## zinc-blende SiC, C-site Mg (Mg_C), net charge +4, off-centre Mg in the optimised geometry, akin to an interstitial with an adjacent vacancy
DFT (r2SCAN) results
displacement of Mg from the lattice site: 1.34 Å